Calculated properties

Calculations on the Ni₄CaSb₂ (100) surface (space group P4₂/mnm, no. 136) (d_slab = 11.3 Å) with PBEsol yield a surface energy per unit area of 0.99 J m-2.
With DD-RSH-CAM, we obtain for H₂Cd₂SO₆ (space group C2/c, no. 15) a calculated widest DOS gap near the Fermi level E_F of 6.969 eV and a calculated ε(lowest unoccupied) − ε(highest occupied) of 6.969 eV.
With GAM, we obtain for V(Ag) (q = 0) (site 1 of 3) in Zn₆Ag₆Sr (space group C2/m, no. 12) (vs. pure elements, 26 atoms/cell) (remark: doubtful: it includes the strain energy of another functional's geometry) a ΔE_f of 1.04 eV.
Calculations on Pb(In) in InCu₆O₈ (space group Fm-3m, no. 225) (1-in-4 replacement) with LDA yield an electronic density of states near the Fermi level (within about 0.4 eV) of 0.433 states/eV per atom.